Computed values

[DFT-HSE06] AlCsO4Si (space group #159): calculated band gap = 6.46 eV
[DFT-r2SCAN] Ca2RhSi3 (space group #191), (10-11) face: surface energy = 1.13 J/m2
[our DFT code (r²SCAN)] SnS with Tl impurities at 10^20.4 cm⁻³, grown at 700 °C under conditions corresponding to 1 on a scale from anion-poor (0) to anion-rich (1): log10 of the holes per cm³ = 20.53, log10 of the compensating charge per cm³ = 17.18, log10 of the solubility per cm³ = 20.64, supersaturation = -0.100 eV
[r²SCAN+rVV10] ClF3InK (space group #63), (010) face: semilocal electron affinity = 2.97 eV, semilocal ionisation energy = 7.76 eV
[the study of a defect (r²SCAN+rVV10, against HSE06's band edges)] I6Li3Lu (space group #5), Te-on-I substitution: defect's formation energy in mid-gap, under the growth that favours it = 0.73 eV, peak energy of the emission = 2.04 eV, defect's classical barrier to capture = 1.23 eV
[r²SCAN+rVV10] AsRbS2Ta2 (space group #166), spin-unpolarized: density = 8.33 g/cm³, cohesive energy = 5.38 eV/atom, states at Fermi level = 0.05 per eV per atom
[DFT-r2SCAN] Be2Sc (space group #191), (10-11) face: surface energy = 1.36 J/m2
[DFT-r2SCAN] AsBO12Si4 (space group #1), neutral O vacancy: change of the net moment by a vacancy = 0.00 μB
[RPBE] PbPt (space group #194), (10-10) face: adsorption energy of H by RPBE = -0.43 eV
[r²SCAN+rVV10] TaNBr2 (space group Imm2): calculated band gap = 0.08 eV
[r²SCAN+rVV10] Cl2F4NaSb (space group #2): calculated band gap = 3.82 eV
[DFT-r2SCAN] Cl16Cu4Ga3Tl (space group #21): density = 3.28 g/cm³, energy above competing phases = 59 meV/atom, cohesive energy = 2.96 eV/atom
[DD-r²SCANH with spin-orbit coupling] zinc hydroxyfluoride (space group #62): calculated band gap = 7.16 eV [experimental value: Zn(OH)F (Pna21): optical gap 3.25 eV (298 K, indirect transition assumed in Tauc analysis, UV-Vis Tauc plot)]
[DFT-r2SCAN] O5SnTe (space group #20), (011) face: semilocal ionisation energy = 8.98 eV, semilocal electron affinity = 7.72 eV
[RPBE] PaAu2In (space group Fm-3m), (110) surface: adsorption energy of H by RPBE = -0.11 eV
[DFT-r2SCAN] WC-type zirconium monosulfide (space group #187): formation energy = -1.86 eV/atom
[DFT-PBE] NbRh2 (space group #62), (100) face: work function = 4.09 eV
[DFT-r2SCAN] LaPt2Si2 (space group #129), (102) face: work function = 4.04 eV
[DFT-r2SCAN] PtSc2 (space group #62): magnetic moment = 0.00 μB/atom
[VASP (PBEsol)] ZrN (B1) at N richness 0.33: mean work function = 2.43 eV, spread of the work function = 0 meV
[r²SCAN+rVV10] SmAgSe2 (space group P-421m): formation energy = -1.42 eV/atom
[our DFT code (r²SCAN)] niobium-doped MoS2 containing 30 mol% WS2, with a dopant concentration of 10^20.7 cm⁻³, after growth in 10^−4 bar of hydrogen at 800 °C and anion share 1 followed by annealing at 675 °C (remark: hydrogen from H2 or its compound with the anion, whichever gives it the lower chemical potential; an upper limit): log10 of the compensating charge per cm³ = 12
[r²SCAN+rVV10] MgSc2Te4 (space group Fd-3m): magnetic moment = 0.00 μB/atom
[DFT-r2SCAN] Rh2GeSi (space group P21/m): density = 8.86 g/cm³, energy above competing phases = 6 meV/atom, cohesive energy = 5.56 eV/atom, states at Fermi level = 0.41 per eV per atom